{"compound": "SiH3N(CH3)2 adsorbed on Ru/Si-terminated CsCl-type RuSi(110) precovered with 3.1 PF3 per nm²", "system": "surface cell area 0.97 nm²", "method": "rev-vdW-DF2", "smallest bond length between Si of the adsorbate and Ru of the surface [Å]": 2.41, "smallest bond length between H of the adsorbate and Ru of the surface [Å]": 1.68, "longest C-N bond length in the adsorbate [Å]": 1.47, "N–Si bond distance in the adsorbate [Å]": 1.74, "longest Si-H bond length in the adsorbate [Å]": 1.81}
{"compound": "Si₂H₆ on Cl/Ru(0001) at an Cl precoverage of 5.9 atoms/nm²", "system": "surface cell area 1.02 nm²", "method": "rev-vdW-DF2", "remark": "an adsorbate has partly split; it may split as it lands", "smallest bond length between Si of the adsorbate and Ru of the surface [Å]": 2.37, "smallest bond length between H of the adsorbate and Ru of the surface [Å]": 1.69, "longest Si-H bond length in the adsorbate [Å]": 1.83, "Si–Si bond distance in the adsorbate [Å]": 2.83}